formula	symmetry	system	theory	remark	result
Sn6CGe5	P1	-	PBEsol	-	density of states within about 0.4 eV of the Fermi energy 0.202 states/eV per atom
In3Al3P5Sb	P3m1	-	r²SCAN	-	density of states within about 0.4 eV of the Fermi energy 0.064 states/eV per atom
Mg8LaZn4	C2/m	Al substituting for Mg (12-fold site), 1 in 16	vdW-DF	doubtful: it includes the strain energy of another functional's geometry	substitution energy -0.12 eV
ZnHg4Se2Te3	Cm	-	MACE-MPA-0 (machine-learned potential)	-	speed of sound (shear waves, polycrystal) 1.426 km/s; θD from the mean sound velocity 148.5 K
Mg2Au3Ag3	Immm	(0 1 0) face, 9.6 Å thin film	optB88-vdW	-	work function φ 4.60 eV
Sr6RhSb2	-	(10-10) film, about 8 Å thick (on the ordered crystal's own axes), with Ca for the outermost Sr	PBEsol	-	⟨dNN⟩ 3.133 Å; vertical distance between the top and bottom atoms 5.665 Å; substituent–host nearest-neighbor distance in the film 3.051 Å
Mg5Ga2	C2/c	Cd substituting for Ga, 1 out of 8	PBEsol	-	substitution energy 0.27 eV
MoIr	Pmma	-	MS1	doubtful: it includes the strain energy of another functional's geometry	enthalpy of formation -0.32 eV per atom
PdAuSnBi	P3m1	(11-20) face, 8.6 Å thin film	HSE06	-	calculated Eg 0.00 eV
ordered Sn0.0625Ge0.125Si0.8125	P-42m	-	DD-PBE0	-	calculated largest eigenvalue gap in the neighborhood of the Fermi level 0.709 eV; calculated HOMO-LUMO energy gap ΔEHL 0.709 eV
ScNiGa	Imma	-	HSE06	-	calculated Eg 0.00 eV
CoCr2Te4	C2/m	(0 0 1) face, 11.6 Å thin film	HSE06	doubtful: it includes the strain energy of another functional's geometry	E_surf 0.90 J/m²
YCu2As2	P-3m1	-	r²SCAN	-	enthalpy of formation -0.73 eV per atom
Y3Sc5N8	Cm	-	PBEsol	-	density of states within about 0.4 eV of the Fermi energy 0.044 states/eV per atom
Au5Ag6Zn	Immm	-	PBEsol	-	enthalpy of formation -0.07 eV per atom
ordered Hf0.2Zr0.7Ti0.1Zn	I4mm	-	r²SCAN	-	volumetric mass density 7.871 g cm⁻³; ⟨dNN⟩ 2.833 Å; a-axis lattice constant 4.656 Å; lattice constant c 33.03 Å; Zr–neighbour distance averaged over the 8 closest atoms 2.866 Å; Ti–neighbour distance averaged over the 8 closest atoms 2.805 Å
Ag2CuSnSe4	I-4	neutral Sn vacancy, 32-atom cell, from the pure elements	r²SCAN	-	formation enthalpy 3.83 eV
ordered InP0.375Sb0.625	Cm	-	r²SCAN	-	P–neighbour distance averaged over the 4 closest atoms 2.624 Å
Na2AgAsS4	I-4	-	LDA	-	me* 0.29 m_e
BaAg2Zn2	I4/mmm	-	PET-MAD-S 1.6 (machine-learned potential)	-	C44 21.32 GPa; VRH Poisson's ratio 0.332; polycrystalline P-wave velocity 3.102 km/s; speed of sound (shear waves, polycrystal) 1.556 km/s; θD from the mean sound velocity 182.7 K
Ti3Ge	I4/mmm	Si substituting for Ge, 1 in 9	r²SCAN	-	substitution energy -0.09 eV
W2Al	P-3m1	(11-20) face, 8.9 Å thin film	HSE06	-	calculated Eg 0.00 eV
Ru3RhPt2	P3m1	(11-20) face, 6.8 Å thin film	r²SCAN	-	E_surf 2.86 J/m²
monoclinic Ga2S3	Cc	Rh substituting for Ga (site 2 of 2), 1 in 12	HSE06	-	calculated HOMO-LUMO energy gap ΔEHL 1.188 eV; net spin magnetic moment per cell 2 μB; maximum local spin moment 1.059 μB
Co2AlSi2	P-3m1	Mn substituting for Al, 1 out of 6	r²SCAN	-	a-axis lattice constant 3.898 Å; lattice constant c 4.584 Å; mean dopant-site bond length (CN = 6) 2.375 Å; change in average atomic volume 0.261 %
Zr4NiP	P4/mcc	-	LDA	-	calculated Eg 0.00 eV
normal spinel MgAl2O4	-	Lu substituting for Mg, 1 out of 8	r2SCAN+rVV10	-	substitution energy 2.80 eV
Cs2NaFeCl6	I4/mmm	Se substituting for Cl, 1 in 18	AM05	doubtful: it includes the strain energy of another functional's geometry	substitution energy 2.41 eV
SnGe2N4	I-42d	neutral vacancy on the N sublattice, periodic cell with 28 atoms	HSE06	-	average outward movement of the atoms coordinating the defect site -0.096 Å; largest displacement magnitude among host-lattice atoms 0.343 Å
Co3PdNi	Cmcm	(0 1 0) face, 11.2 Å thin film	LDA (VWN)	doubtful: it includes the strain energy of another functional's geometry	E_surf 2.29 J/m²
Fe2AgAl3	P4/mmm	(110) surface, 8.1 Å film	r²SCAN	-	density of states within about 0.2 eV of the Fermi energy 0.569 states/eV per atom; maximum local spin moment 2.524 μB
CsRbHgTe	P4222	-	MACE-MPA-0 (machine-learned potential)	-	enthalpy of formation -0.77 eV per atom